Calculated properties

1. CuLuSrS3 [Cmcm]: r2SCAN+rVV10 bulk modulus 67 GPa
2. Sn2CdAs2 [R-3m]: r2SCAN+rVV10 bulk modulus 59 GPa
3. Hf4NiBi2 [I4/mcm]: r²SCAN bulk modulus 89 GPa
4. Fe2B7 [Pbam]: r²SCAN bulk modulus 267 GPa